Simulation summary

With HSE06 on r²SCAN geometries, we obtain for an In atom (neighbours O at 2.07, 2.11, 2.19, 2.27, 2.28 and 2.33 Å; nearest metal Zn at 2.99 Å; 6.43 Å from the defect) at an O vacancy holding one H (charge 0; as H on metal; the missing O was bonded to 1 In, 2 Ga and 1 Zn; nearest metals Ga at 1.8 Å, Zn at 2.1 Å, In at 2.3 Å, Ga at 2.4 Å and In at 3.3 Å) in InGaZnO4 with an amorphous structure (remark: a learned potential made the glass; it may ionize in a larger cell; this form is never the stable one in HSE06) a net s spin on the atom (in its PAW sphere) of 0.002 electrons, a net p spin on the atom (in its PAW sphere) of 0.000 electrons and a net d spin on the atom (in its PAW sphere) of 0.000 electrons. Calculations on the band of the Si-O stretch of O bonded to Hf and Si (mixed with the Hf-O stretch of O bonded to Hf and Si; one mode per cell) at the reacting site before the step O-HfCl3* + H2 → O-HfHCl2* + HCl (earlier: HfCl4 binds at O-H and loses Cl as HCl) on α-cristobalite SiO2(101) surface with 4.9 single silanol groups per nm² (1.6 nm² cell) with r²SCAN+rVV10 (remark: not checked against measurements) yield an infrared intensity (per cell, field normal to the surface) of 320 km/mol. Calculations on a W atom (in F6W; bonded to 6 F, and to O of the surface) of reacted WF6 (turned into F6OW (with O from the slab, on Al)) on AlN(10-10), with one OH on each top Al and one H on each top N (coverage 1.08 per nm²) with PBEsol ΔSCF on r²SCAN+rVV10 geometries (remark: its lab check passed, but had no case like this; the surface is metastable, as it has a lower form; its calibration, in a metal, may not carry over; other products may be lower; less sure, as electrons probably drifted into a level that the hole pulls down; functionals disagree widely; less sure for a transition metal in a compound) yield a core-level W 4f7/2 binding energy (from the vacuum level of the adsorbate-free surface, calibrated to one measured line) of 41.59 eV. Calculations on the aqueous cleavage of the Ti-O bond of Ti(OH)3-OTi(OH)3 (a cluster model of TiO2) by acid hydrolysis with H3O⁺ (2 further explicit waters, etchant at 1 mol/L, hydrolysis) with PBE0-D3(BJ)/SMD//B3LYP-D4 (remark: this method missed its lab check; includes the metal's uptake of water; the metal may hold too few waters; forms with a further bridge, which can be much lower, were left out) yield a Gibbs energy of the reactant complex relative to the separated reactants (25 °C) of -16.6 kJ/mol, a Gibbs energy of the transition state relative to the separated reactants (Ti-O breaks, 25 °C) of 21.4 kJ/mol and a Gibbs energy of the product complex relative to the separated reactants (25 °C) of 16.0 kJ/mol. Calculations on an O atom (bonded to 1 In and 3 Zn; 2.93 Å from the defect) at an O vacancy (charge +2; the missing O was bonded to 1 In and 3 Zn; nearest metals Zn at 2.1 Å, Zn at 2.1 Å, In at 2.5 Å, Zn at 2.8 Å and In at 3.3 Å) in amorphous oxide of In and Zn in the atomic ratio 1:3 with r2SCAN meta-GGA (remark: not checked against measurements; a learned potential made the glass; without the cell's charged background, about 0.2 eV higher per unit of positive charge; with the core hole its sign may differ) yield an initial-state O 1s binding-energy shift (relative to its element's mean in the defect-free film) of 0.21 eV and an initial-state O 1s binding-energy shift (relative to the same atom without the defect) of -0.02 eV. Calculations on 1H-WS2 monolayer (free-standing) with two nearest-possible S vacancies on opposite faces, plus one N atom (at the transition state for passing through) with rev-vdW-DF2 on r²SCAN+rVV10 geometries (remark: bonds of the sheet break open) yield a net spin moment of 1 μB. Calculations on an O atom (bonded to 3 In; 2.69 Å from the defect) at two interstitial H from a split H2 (charge 0; as one H on metal and a hydroxyl; the metals nearest to either H are In at 1.8 Å, Zn at 2.3 Å, In at 2.6 Å, In at 2.8 Å and In at 3.2 Å) in amorphous oxide of In and Zn in the atomic ratio 5:1 with r2SCAN meta-GGA (remark: not checked against measurements; a learned potential made the glass; with the core hole its sign may differ) yield an initial-state O 1s binding-energy shift (relative to its element's mean in the defect-free film) of -0.94 eV and an initial-state O 1s binding-energy shift (relative to the same atom without the defect) of -0.54 eV. Calculations on randomly distributed C interstitials in zirconium trialuminide (Al3Zr) [I4/mmm] (D023 structure, 5.8 per 100 lattice sites) with r²SCAN on PBEsol geometries yield a rough share of the projected density of states at the Fermi level (on Zr) of 70 %, a rough share of the projected density of states at the Fermi level (on Al) of 23 % and a rough share of the projected density of states at the Fermi level (on C) of 7 %.